{"compound": "(103) tetragonal AlAs₄CuSi₂ surface", "space_group": "I-4", "method": "r2SCAN", "remark": "may be polar", "specific surface energy [J/m^2]": 0.89}
{"compound": "PbBi2O4", "space_group": "P2", "method": "optB86b-vdW", "volume [Å3/atom]": 18.2}
{"compound": "monoclinic Ag₂Al₃Au₄Ga₃O₁₂", "space_group": "C2/m", "method": "HSE06", "net magnetization [μB/atom]": 0.00}
{"compound": "orthorhombic BaO₉Si₄", "space_group": "Pbcm", "method": "r2SCAN", "self-trapped hole (STH) binding energy [eV]": 1.30, "energy of the self-trapped hole level above the valence band maximum [eV]": 2.90, "O-centered hole polaron level depth [eV]": 2.90}
{"compound": "(110) orthorhombic BeSe₂Zn surface", "space_group": "Pna2₁", "method": "r2SCAN", "specific surface energy [J/m^2]": 0.43}
{"compound": "monoclinic BiNa₂Te₄Y", "space_group": "P2/m", "method": "r2SCAN+rVV10", "volume [Å3/atom]": 31.8}
{"compound": "BeSiB2", "space_group": "I41/amd", "system": "(102) surface", "method": "r2SCAN", "vacuum work function [eV]": 4.27}
{"compound": "CaSiF6", "space_group": "P63/m", "method": "HSE06", "theoretical E_gap [eV]": 9.88}
{"compound": "tetragonal Al₂As₂CsGaTe₂", "space_group": "I-4m2", "method": "HSE06+D3", "theoretical E_gap [eV]": 1.73}
{"compound": "Ca6Mg23", "space_group": "Fm-3m", "method": "r2SCAN", "volume [Å3/atom]": 26.6}
{"compound": "tetragonal O₅Ru₂", "space_group": "P4₂/mnm", "method": "r2SCAN", "mass density [g/cm³]": 5.30, "energy relative to the most stable decomposition products [meV atom⁻¹]": 94}
{"compound": "orthorhombic potassium thiocyanate", "method": "r2SCAN+rVV10", "formation energy [eV atom⁻¹]": -0.54, "experimental value": "formation enthalpy = -47 kcal/mol, or -0.51 eV/atom (298 K)"}
{"compound": "monoclinic HfAs₂O₇ (hafnium pyroarsenate)", "space_group": "C2", "method": "an optimally tuned hybrid (PBE-based)", "tuned SR EXX fraction [%]": 30.7, "spread Ω of the Wannier function used in the optimal tuning [Å²]": 0.90}
{"compound": "PtCu2Zn", "space_group": "P4/mmm", "method": "r2SCAN", "mass density [g/cm³]": 12.50, "energy relative to the most stable decomposition products [meV atom⁻¹]": -17, "atomization energy per atom [eV atom⁻¹]": 4.07, "total DOS at the Fermi energy [per eV per atom]": 0.19}
{"compound": "(001) monoclinic Cs₆Sb₂Se₇ surface", "space_group": "P2₁", "method": "r2SCAN+rVV10", "electron affinity (semilocal DFT) [eV]": 1.92, "E_vac − E_VBM (semilocal DFT) [eV]": 3.65}
{"compound": "triclinic Al₂As₂Ge₂₆Hf₁₂O₈₄", "space_group": "P1", "method": "HSE06", "theoretical E_gap [eV]": 4.34}